Computed values

According to r²SCAN, orthorhombic Sc₃Te(112) [Cmcm, no. 63] has a WF of 3.3 eV.
At the r²SCAN level, orthorhombic La₃Pt₂Si₃(041) [Cmcm, no. 63] shows a WF of 3.1 eV.
At the r²SCAN level, the (001) surface of K2Hf3Se6 [C2/m] shows a WF of 1.5 eV.
At the r²SCAN level, orthorhombic TmLuOs(001) [Pnma, no. 62] shows a WF of 3.3 eV.
At the r²SCAN level, rhombohedral Mn₂Fe₅Al(112̄0) [R3̄m, no. 166] shows a WF of 4.4 eV.
According to r²SCAN, the (110) surface of NbMoC [Fdd2] has a WF of 3.6 eV.
At the r²SCAN level, rhombohedral Y₃Pd₂(101̄0) [R3̄, no. 148] shows a WF of 3.3 eV.
At the PBEsol level, orthorhombic thorium digermanide(100) [Cmmm, no. 65] shows a WF of 3.9 eV.
At the r²SCAN level, orthorhombic Sc₄GeS₂(011) [Cmcm, no. 63] shows a WF of 2.8 eV.
According to r2SCAN+rVV10, the (110) surface of Y3ZrO [Pm-3m] has a WF of 3.1 eV.
According to r2SCAN+rVV10, orthorhombic Ca₂PdZn₂(011) [Immm, no. 71] has a WF of 2.8 eV.
According to r²SCAN, orthorhombic CaRhAu(110) [Imma, no. 74] has a WF of 3.3 eV.
At the r²SCAN level, the (11-20) surface of MnBe2Si [R3m] shows a WF of 4.8 eV.
According to r²SCAN, hexagonal NdGa₃(101̄1) [P6₃/mmc, no. 194] has a WF of 4.1 eV.
At the r²SCAN level, the (310) surface of tetragonal Mo2B [I4/mcm] shows a WF of 4.5 eV.
At the r²SCAN level, the (110) surface of Hf5CrSb2 [I4/mcm] shows a WF of 4.0 eV.